{"compound": "GeSe₂ glass", "system": "reaction Se-Se + CH3OH → Se-OCH3 + H-Se of one molecule with one Se-Se bond, at one 2.34 Å bond picked as typical, with the attacked Se bonded to 1 Se and 1 Ge, and the leaving Se to 1 Se and 1 Ge at an angle of 98° to the bond, with the molecule beside it, before it reacts", "method": "r2SCAN+rVV10", "remark": "a learned potential made the glass", "distance from the attacked Se to the leaving Se [Å]": 2.34, "distance from the attacked Se to the molecule's O [Å]": 3.41, "distance from the molecule's O to the transferred H [Å]": 0.97, "distance from the leaving Se to the transferred H [Å]": 5.12}